Simulation summary

r²SCAN run on fluorine substituting for oxygen in amorphous gallium zinc oxide with Ga:Zn = 1:5, charge -1, as a fluoride ion, with two electrons trapped near it, with F bonded to Zn at 1.95 Å, Zn at 2.11 Å, Zn at 2.21 Å, Zn at 2.50 Å (remark: a learned potential made the glass; the ion has left its site, so it's more like an interstitial near a neutral vacancy; in a larger cell the conduction band may take its electrons) finished: highest defect-mode frequency in the harmonic, fixed-host approximation = 430 cm-1, net charge on that F (Bader partitioning) = -0.81 e
r²SCAN run on substitutional F at the O site in low-density amorphous InGaZnO4 (ρ = 4.75 g/cm³), charge -1, as a fluoride ion, with two electrons trapped near it, with F bonded to Ga at 1.84 Å, In at 2.28 Å, In at 2.56 Å (remark: a learned potential made the glass) finished: highest defect-mode frequency in the harmonic, fixed-host approximation = 477 cm-1, net charge on that F (Bader partitioning) = -0.79 e
r²SCAN run on O-site F dopant in amorphous InGaZnO (In/Ga/Zn = 2/1/1), charge -1, as a fluoride ion, with two electrons trapped near it, with F bonded to Zn at 2.03 Å, In at 2.17 Å, Ga at 2.19 Å (remark: a learned potential made the glass; in a larger cell the conduction band may take its electrons) finished: highest defect-mode frequency in the harmonic, fixed-host approximation = 394 cm-1, net charge on that F (Bader partitioning) = -0.80 e
r²SCAN run on F_i defect in amorphous In-Ga-Zn oxide, cation ratio In:Ga:Zn = 4:1:1, q = -1, fluoride, d(F–Ga) = 1.88 Å, d(F–In) = 2.32 Å (remark: a learned potential made the glass) finished: highest defect-mode frequency in the harmonic, fixed-host approximation = 432 cm-1, net charge on that F (Bader partitioning) = -0.80 e